Simulation summary

compound, system, theory, remark, result
step Si2H6* + I* → SiH3SiH2* + HI* on tetragonal MoSi2(110) terminated by Mo/Si, -, r2SCAN+rVV10//rev-vdW-DF2, not checked against measurements; an adsorbate has partly split, reaction energy for separately adsorbed reactants and products 0.88 eV
CH3NH2(ads) → CH3NH(ads) + H(ads) on Al/Cu-terminated η2-CuAl(001) in the b < c < a axis setting, -, rev-vdW-DF2, not checked against measurements, reaction energy for separately adsorbed reactants and products -0.21 eV
splitting of CHCO* into co-products CH* and CO* on the (100) face of iridium, -, optB88-vdW//rev-vdW-DF2, not checked against measurements, reaction energy for separately adsorbed reactants and products -1.27 eV
reaction Al(N(CH3)2)3* + Ni(tmeda)Cl2* → Al(N(CH3)2)3Cl* + Ni(tmeda)Cl* on Al-terminated NiAl(100), tmeda: tetramethylethylenediamine, RPBE//rev-vdW-DF2, this method puts whole depositions too far uphill, reaction energy for separately adsorbed reactants and products 0.15 eV
"2×2 Si(111) (adatoms plus rest atoms), clean", "etch step ClF3(g) → ClF2 (on 1 Si) + F (on 1 Si) (ClF3 breaking its Cl-F bond), cell area 1.54 nm²", rev-vdW-DF2//r2SCAN+rVV10, not checked against measurements, E(product) − E(separated reactants) -6.41 eV
splitting of surface-bound HI into hydrogen and iodine adatoms on the (0001) face of ruthenium already carrying 9.8 CO per square nanometer, A = 1.02 nm², optB88-vdW//rev-vdW-DF2, not checked against measurements, reaction energy for separately adsorbed reactants and products -1.67 eV
reaction Hf(CH3O)(MeCp)2(CH3)* → Hf(CH3O)(MeCp)2* + CH3* on Hf/N-terminated HfN(100), -, RPBE//rev-vdW-DF2, this method puts whole depositions too far uphill, reaction energy for separately adsorbed reactants and products -0.30 eV
the reaction Ru(PF3)2* → Ru(PF3)* + PF3* on Ru/Si-terminated CsCl-type RuSi(110) precovered with 14.4 Si per nm², 0.97 nm² cell, r2SCAN+rVV10//rev-vdW-DF2, "this method puts whole depositions too far uphill; the surface itself rearranges; the layer rearranges into a higher form than its reference, and a lower one may exist; an adsorbed state may be short-lived", reaction energy for separately adsorbed reactants and products 0.47 eV
reaction Zr(MeCp)2* + H* → Zr(MeCp)* + MeCpH* on Al-terminated D023-ZrAl3(110), MeCpH: 1-methylcyclopentadiene, RPBE//rev-vdW-DF2, this method puts whole depositions too far uphill, reaction energy for separately adsorbed reactants and products -0.45 eV
the reaction PO* → O* + P* on Rh(100), -, optB88-vdW//rev-vdW-DF2, not checked against measurements, reaction energy for separately adsorbed reactants and products 0.03 eV
Si4O5N2 with an amorphous structure, "reaction Si-N + H2 → Si-H + H-N of one molecule with one Si-N bond, 3-bond average, typical sites", rev-vdW-DF2 on r2SCAN+rVV10 geometries, the same calculation in r2SCAN+rVV10 missed its lab check on reaction energies; a learned potential made the glass; at some sites the attacked bond doesn't fully break, product-state energy with the free molecule plus empty glass as the zero of energy (negative = more stable) 1.41 eV
the reaction Co(tmeda)Cl2* + H* → Co(tmeda)Cl* + HCl* on Co/Si-terminated CoSi2(110), tmeda: tetramethylethylenediamine, RPBE//rev-vdW-DF2, this method puts whole depositions too far uphill, reaction energy for separately adsorbed reactants and products 0.07 eV
decomposition of surface-bound NH3 to surface-bound NH2 and H on Mo(321) with 3.6 coadsorbed N(CH3)2 per nm², A = 1.11 nm², r2SCAN+rVV10//rev-vdW-DF2, not checked against measurements, reaction energy for separately adsorbed reactants and products -1.57 eV
"dissociation of adsorbed SiHCl3 into adsorbed SiHCl2 and Cl on the I-covered, Si-terminated Mo3Si(110) surface (5.9 I nm⁻²)", A = 1.35 nm², r2SCAN+rVV10//rev-vdW-DF2, not checked against measurements; an adsorbed state may be short-lived, reaction energy for separately adsorbed reactants and products 1.86 eV
N(CH3)2* dissociation to CH3NCH2* and H* on NiSi(010) with mixed Ni/Si termination (indexed with b < a < c), -, r2SCAN+rVV10//rev-vdW-DF2, not checked against measurements, reaction energy for separately adsorbed reactants and products -0.68 eV
AlHF(a) → AlH(a) + F(a) on RuAl(110)-Al/Ru, -, r2SCAN+rVV10//rev-vdW-DF2, this method puts whole depositions too far uphill; the slab's lower magnetic state isn't used, reaction energy for separately adsorbed reactants and products 1.51 eV
hydrogenated amorphous SiC with 42 atomic percent hydrogen (simulated as Si40C44H60), "reaction Si-C + HCl → Si-Cl + H-C of one molecule with one Si-C bond, one 1.89 Å Si–C bond selected for low product energy, attacked Si with 4 C neighbours, leaving C with 1 H and 3 Si neighbours at 84°, 113° and 116° to the bond", rev-vdW-DF2 on r2SCAN+rVV10 geometries, the same calculation in r2SCAN+rVV10 missed its lab check on reaction energies; the glass is a bond-switching model, product-state energy with the free molecule plus empty glass as the zero of energy (negative = more stable) -1.54 eV
otherwise adsorbate-free Ge(001)-(2×1), "reaction AsH2* → AsH* + H* (decomposition of an adsorbed fragment; the group's H moves to a surface Ge atom that is three or more bonds from its site, and its As atom bonds to a surface Ge atom that is two bonds from its site) at the two atoms of one dimer (Ge-AsH2 and Ge-H), surface supercell of 2.56 nm²", RPBE//r2SCAN+rVV10, not checked against measurements, ΔE to the best-site product found -0.11 eV
"NH2(ads) → NH(ads) + H(ads) on WSi2(112) (tetragonal, Si termination, N precoverage 7.2 nm⁻²)", A = 1.24 nm², r2SCAN+rVV10//rev-vdW-DF2, not checked against measurements; the surface itself rearranges, reaction energy for separately adsorbed reactants and products -0.06 eV
the reaction Hf(CH3O)(MeCp)* → Hf(CH3O)* + (MeCp)* on Si-terminated HfSi(210) (axes b < c < a), -, optB88-vdW//rev-vdW-DF2, this method puts whole depositions too far uphill, reaction energy for separately adsorbed reactants and products 1.53 eV
reaction Al(CH3)* → Al* + CH3* on Al-terminated γ-TiAl(110) precovered with 15.3 Al per nm², A = 1.37 nm², RPBE//rev-vdW-DF2, this method puts whole depositions too far uphill, reaction energy for separately adsorbed reactants and products -0.05 eV
hydroxylated α-Al2O3(0001) surface (15.3 bridging OH nm⁻²), "reaction O-H* + O-SiH(NMe2)2* → (O)2SiH(NMe2)* + HNMe2 (later ligand exchange; following O-H* + SiH(NMe2)3 → O-SiH(NMe2)2* + HNMe2; the grafted Si is bonded to one O of the surface), surface supercell of 1.37 nm²", ωB97M-V//r2SCAN+rVV10, not checked against measurements; other bonds change too; the by-product is still bonded, "reaction energy to the adsorbed products, before desorption 0.22 eV; desorption energy of the gaseous product 0.43 eV"
AlCl3* → AlCl2* + Cl* step on the (101) face of Al/Cu-terminated θ-CuAl2, -, r2SCAN+rVV10//rev-vdW-DF2, this method puts whole depositions too far uphill, reaction energy for separately adsorbed reactants and products 0.01 eV
the reaction PFO* → PO* + F* on Pt(111), -, r2SCAN+rVV10//rev-vdW-DF2, not checked against measurements, reaction energy for separately adsorbed reactants and products 0.89 eV
La2Hf2O7 with an amorphous structure, "reaction La-O + NH3 → La-NH2 + H-O of one molecule with one La-O bond, at one typical 2.55 Å bond of the attacked LaO8 unit, leaving-group O attached to 1 Hf and 3 La, its other bonds at 90°, 102° and 103° to this one", r2SCAN on r2SCAN+rVV10 geometries, the same calculation in r2SCAN+rVV10 missed its lab check on reaction energies; a learned potential made the glass; other bonds change too; the search is unsure in glasses with a metal; the energy may include a settling of the glass, product-state energy with the free molecule plus empty glass as the zero of energy (negative = more stable) 1.64 eV
the reaction Ti(CH3)Cl3* + SiH3* → Ti(CH3)Cl2* + SiH3Cl* on Si/Ti-terminated Ti5Si3(0001), -, rev-vdW-DF2, this method puts whole depositions too far uphill; the program warned about an electronic state, reaction energy for separately adsorbed reactants and products -0.39 eV